| crystal | system | functional | remark | result |
|---|---|---|---|---|
| HBr adsorbed on GaN(101̄0) with one OH on each top Ga and one H on each top N | non-dissociative adsorption, θ = 1.01 nm⁻² | r²SCAN+rVV10 | not checked against measurements; at best metastable, as a reacted form is lower in r2SCAN+rVV10 | adsorption energy (negative if bound) -0.32 eV |
| inward transport of fluorine atoms at the (100)-oriented copper surface | the most weakly bound atom of an adsorbed layer of 10.2 F atoms/nm² (6 per cell), with the others left on the surface, from its most stable site on the surface to that 2.15 to 4.3 Å deep | RPBE + harmonic transition-state theory on rescaled rev-vdW-DF2 geometries and vibrations | not checked against measurements; a lower route may have been missed; rough, as the saddle is mainly a motion of other atoms; the saddle leads to a state with another adatom moved | log10 of the rate constant in s⁻¹ (200 °C) -13.3; log10 of the rate constant in s⁻¹ (300 °C) -8.8; log10 of the rate constant in s⁻¹ (400 °C) -5.7 |